When rhombohedral In<sub>5</sub>N<sub>4</sub>P (space group R3m) is calculated with PET-OMat-S (machine-learned potential), the K<sub>0</sub> is 99 GPa.
We ran rVV10+SOC on trigonal PtV<sub>2</sub>S<sub>2</sub>Se<sub>4</sub> (space group P3m1) and found that its calculated band gap is 0.0 eV.
When monoclinic PtSn<sub>2</sub>S<sub>4</sub>Se<sub>2</sub> (space group C2/m) (-1% (100) biaxial strain) is calculated with HSE06+D3(BJ), the calculated band gap is 1.2 eV.
When tetragonal LiZn<sub>9</sub> (space group P4/mmm) is calculated with MACE-MPA-0 (machine-learned potential) (remark: doubtful: the cell is unstable against strain in DFT), the C44 is 3.33 GPa and the ν<sub>H</sub> is 0.427.
When InAl4AsSb4 (space group R3m) is calculated with PET-OMAD-S (machine-learned potential), the K<sub>0</sub> is 50 GPa.
When cubic InMg<sub>3</sub>Pt<sub>2</sub> (space group Pn-3m) is calculated with DFT (r2SCAN), the frequency of the highest optical mode at Γ in the computed cell is 283.7 1/cm.
When tetragonal AlMg<sub>2</sub>AgSe<sub>4</sub> (space group I-42m) is calculated with DFT-PBEsol (remark: without LO-TO splitting), the highest phonon wavenumber at q = 0 (without LO–TO splitting) is 350 1/cm.
When cubic Ba<sub>2</sub>FeTaO<sub>6</sub> (barium iron tantalate) (space group Fm-3m) is calculated with DFT-PBEsol (remark: not the ground state), the largest local magnetic moment (spin contribution) is 3.911 μ_B.
When rhombohedral Zn<sub>3</sub>SnSe<sub>4</sub> (space group R3m) is calculated with optB88-vdW, the harmonic average of the effective mass of holes over crystal directions is 0.425 m0.
When orthorhombic MgCdSSe (space group Pmn2<sub>1</sub>) is calculated with DFT (r2SCAN), the crystal density is 3.994 g cm⁻³, the mean nearest-neighbour distance is 2.501 Å, the lattice parameter a is 4.197 Å, the cell length b is 7.218 Å, the length of lattice vector c is 6.801 Å and the mean nearest-neighbour (NN) distance of magnesium for a coordination number of 4 is 2.535 Å.
We ran SCAN on orthorhombic WV (space group Cmmm) and found that its V/N is 14 Å³/atom.
When rhombohedral Zn<sub>3</sub>Ag<sub>2</sub> (space group R-3m) is calculated with DFT-PBEsol (remark: without LO-TO splitting), the highest phonon wavenumber at q = 0 (without LO–TO splitting) is 175 1/cm.
When monoclinic Se (elemental selenium) (space group C2/m) is calculated with rVV10, the mean first-shell distance ⟨R⟩ for the Se site is 2.317 Å.
When triclinic WNbMo<sub>8</sub> (space group P-1) (lattice parameters set to Mo<sub>8</sub>CrW values) is calculated with DFT (r2SCAN), the electronic DOS in a window of about ±0.2 eV centered on the Fermi energy is 0.493 states/eV per atom.
We ran hybrid DFT (HSE06) on triclinic SnZn<sub>2</sub>SiSb<sub>3</sub>P (space group P1) and found that its mean nearest-neighbour (NN) distance of antimony for a coordination number of 4 is 2.676 Å.
When rhombohedral Mg<sub>4</sub>BeS<sub>4</sub>Te (space group R3m) is calculated with DFT (r2SCAN), the m<sub>e</sub>* is 0.28 m0.
When trigonal VWSe<sub>3</sub>Te (space group P3m1) is calculated with r2SCAN+D3(BJ), the net magnetization is 0.2 μB/atom.
When hexagonal Ag<sub>5</sub>Sr (space group P6/mmm) is calculated with hybrid DFT (HSE06) (remark: without LO-TO splitting), the highest phonon wavenumber at q = 0 (without LO–TO splitting) is 171 1/cm.
When YCo3NiSn (space group P2/m) is calculated with DFT-PBEsol, the formation energy per atom is -0.2 eV atom⁻¹.
When Mo2S2SeTe (space group Cm) (-2% biaxial strain in the (100) plane) is calculated with rVV10, the V/N is 20 Å³/atom.
We ran hybrid DFT (HSE06) on trigonal AlNi<sub>2</sub>Si<sub>2</sub> (space group P-3m1) and found that its electronic DOS in a window of about ±0.2 eV centered on the Fermi energy is 0.199 states/eV per atom.
We ran optB88-vdW on rhombohedral GaScN<sub>2</sub> (space group R3m) and found that its V/N is 13 Å³/atom.
When orthorhombic Al<sub>2</sub>TaTi (space group Cmmm) is calculated with PBEsol+DMFT, the largest screened d-shell local moment in the paramagnetic phase is 0.199 μ_B, the maximum equal-time d-shell moment is 1.620 μ_B and the effective mass enhancement is 1.133.
When tetragonal PdTi (space group P4/mmm) is calculated with MACE-MPA-0 (machine-learned potential), the formation energy per atom is -0.5 eV atom⁻¹.
We ran LDA+U on MgHgZn2S4 (space group R3m) (+2.4% biaxial strain in the (0001) plane) and found that its strain energy per atom is 8.473 meV/atom and its average in-plane stress (tensile positive) is 2.758 GPa.
When SrN2 (space group C2/c) is calculated with DFT (r2SCAN), the mean bond length between the Sr site and its 10 nearest neighbours is 2.733 Å.
When orthorhombic La<sub>2</sub>LiO<sub>3</sub>H (space group Immm) is calculated with MACE-MPA-0 (machine-learned potential), the V/N is 13 Å³/atom.
When Ti3Mo2Si2C7 (space group R3m) (-1.5% biaxial strain in the (0001) plane) is calculated with SevenNet-0 (machine-learned potential), the strain energy per atom is 3.477 meV/atom and the average in-plane stress (tensile positive) is -3.112 GPa.
We ran hybrid DFT (HSE06) on Ga2AlBP4 (space group P3m1) (-1.5% biaxial strain in the (10-10) plane) and found that its calculated lowest direct bandgap is 1.262 eV, its strain energy per atom is 5.935 meV/atom and its average in-plane stress (tensile positive) is -3.545 GPa.
We ran PET-OMat-S (machine-learned potential) on tetragonal BaAl<sub>2</sub>S<sub>4</sub> (barium aluminum sulfide) (space group I422) (remark: without LO-TO splitting) and found that its highest phonon wavenumber at q = 0 (without LO–TO splitting) is 498 1/cm.
We ran hybrid DFT (HSE06) on tetragonal Ta<sub>2</sub>Si (ditantalum silicide) (space group I4/mcm) (-2.4% (110) biaxial strain) and found that its V/N is 16 Å³/atom.
When trigonal TlCdCsCl<sub>6</sub> (space group P312) is calculated with r2SCAN50+SOC, the calculated lowest direct bandgap is 6.524 eV.